Relaxed structures from a DFT study of an ordered monolayer of the phosphonic acid C12H24F3O3P (R-PO(OH)2 → RPO3H* + ½ H2, R = 12,12,12-trifluorododecyl) on bare Cu(100)

They can include metastable forms, forms that only their symmetry keeps from distorting, and reference structures, such as a clean host or a free molecule. Many lattices were held, and may come from another functional. Learned potentials proposed many of the starting structures, and made any amorphous part.

A slab (12 C, 20 Cu, 3 F, 23 H, 3 O and 1 P atoms), relaxed in rev-vdW-DF2 with the first 10 atoms held:
62
Lattice="-5.035 2.5175 0 -2.5175 -5.035 0 0 0 42" pbc="T T F"
Cu -3.776 -3.776 1
Cu -6.294 -1.259 1
Cu -3.776 -1.259 1
Cu -1.259 -1.259 1
Cu -3.776 1.259 1
Cu -5.035 -2.518 2.78
Cu -2.518 -2.518 2.78
Cu -5.035 0 2.78
Cu -2.518 0 2.78
Cu 0 0 2.78
Cu -3.74 -3.782 4.623
Cu -3.775 -1.257 4.62
Cu -1.267 -1.278 4.622
Cu -3.794 1.262 4.589
Cu -6.308 -1.239 4.653
Cu -5.045 -2.53 6.342
Cu -2.511 0.034 6.334
Cu -7.543 -2.51 6.438
Cu -5.006 -0.059 6.438
Cu -2.58 -2.506 6.53
O -5.08 1.223 8.092
O -2.381 -2.34 8.592
H -3.744 -4.252 9.1
P -1.246 -1.434 9.057
O -1.845 0.046 9.316
H -4.48 -1.114 9.781
H -6.039 -1.607 10.464
C -5.169 -0.942 10.627
C -5.635 0.519 10.64
H -4.785 1.186 10.876
H -3.4 -3.024 11.195
H -1.371 -1.831 11.411
C -4.471 -1.297 11.941
H -4.945 -3.413 11.952
C -4.053 -2.762 12.049
H -3.575 -0.653 12.05
H -7.302 -2.294 12.651
H -5.132 -1.042 12.792
C -3.334 -3.07 13.363
H -1.286 -0.146 13.444
C -2.909 -4.53 13.508
H -2.438 -2.422 13.452
H -3.638 0.968 14.138
H -3.987 -2.791 14.213
C -7.2 -2.291 14.813
H -6.302 -1.645 14.864
H -5.167 0.64 14.968
C -4.267 1.285 14.993
H -2.798 -4.5 15.667
H -2.519 -0.793 15.722
H -5.105 -3.377 16.309
C -3.511 1.049 16.301
H -4.081 -1.024 16.534
C -3.158 -0.419 16.543
H -4.122 1.418 17.147
F -1.411 -2.675 17.256
C -2.438 -0.603 17.882
H -1.474 -0.07 17.89
C -2.154 -2.038 18.224
F -3.301 -2.781 18.37
H -3.044 -0.194 18.709
F -1.454 -2.164 19.392
